Compound; Space group; Theory; Calculated energy gap [eV]
ZnGeSe2; R3m; PBEsol0; 2.16
KNaC2N2; Pmc21; DFT-HSE06; 7.13